Computed values

At the OFR2 level, NbPdZn2 (P4/mmm) (remark: doubtful: it relaxed to a cell whose proportions differ from the given one's by over 8%) shows a density of states within about 0.2 eV of the Fermi level of 0.400 states/eV per atom and a mean Fermi velocity of 5.020 10⁵ m/s.
At the r2SCAN level, SrAgNiZn (R3m) shows a density of states within about 0.2 eV of the Fermi level of 0.497 states/eV per atom, a mean Fermi velocity of 5.104 10⁵ m/s, a Drude plasma energy (mean over directions) of 4.287 eV, a Drude plasma energy (in the basal plane) of 4.989 eV, a Drude plasma energy (along c) of 2.314 eV and a resistivity times mean free path, ρλ (mean over directions) of 15.92 10⁻¹⁶ Ω m².
According to OFR2, CaCu2Zn2B (P4/mmm) has a density of states within about 0.2 eV of the Fermi level of 0.254 states/eV per atom.
At the SCAN level, FeGaGe (F-43m) shows a density of states within about 0.2 eV of the Fermi level of 0.824 states/eV per atom and a mean Fermi velocity of 4.322 10⁵ m/s.
According to r²SCAN+D3(BJ), aluminum monotelluride (P6_3/mmc) has a density of states within about 0.2 eV of the Fermi level of 0.223 states/eV per atom, a mean Fermi velocity of 6.014 10⁵ m/s and an energy relative to the R3m structure of 324.2 meV/atom.
At the rSCAN level, CdAg3 (P-6m2) shows a density of states within about 0.2 eV of the Fermi level of 0.276 states/eV per atom.
According to HSE06, In2GaTe3 (P-3m1) (+1% biaxial strain in the (0001) plane) has a density of states within about 0.2 eV of the Fermi level of 0.411 states/eV per atom.
According to PBEsol, Zn4AuCu (P4/mmm) has a density of states within about 0.2 eV of the Fermi level of 0.240 states/eV per atom, a Drude plasma energy (mean over directions) of 7.972 eV, a Drude plasma energy (in the basal plane) of 8.591 eV, a Drude plasma energy (along c) of 6.562 eV, a resistivity times mean free path, ρλ (mean over directions) of 9.988 10⁻¹⁶ Ω m² and a resistivity times mean free path, ρλ (in the basal plane) of 8.678 10⁻¹⁶ Ω m².
According to r2SCAN, WTaGe2Si2 (Cm) has a density of states within about 0.2 eV of the Fermi level of 0.231 states/eV per atom, a Drude plasma energy (mean over directions) of 4.344 eV and a resistivity times mean free path, ρλ (mean over directions) of 18.33 10⁻¹⁶ Ω m².
At the SOGGA level, rutile vanadium dioxide (same cell size and shape as CrO2) shows a density of states within about 0.2 eV of the Fermi level of 0.508 states/eV per atom, a spin polarisation near the Fermi level of 92.31 % and a largest spin moment on one atom of 1.022 μB.
At the r2SCAN level, ZrTiAl6 (P-6m2) shows a density of states within about 0.2 eV of the Fermi level of 0.566 states/eV per atom.
According to PBEsol, HfCuSn (P6_3mc) (-2% uniaxial deformation along [1-100]) has a density of states within about 0.2 eV of the Fermi level of 0.392 states/eV per atom, an energy relative to the unstrained cell of 3.996 meV/atom and a uniaxial stress, positive in tension of -3.566 GPa.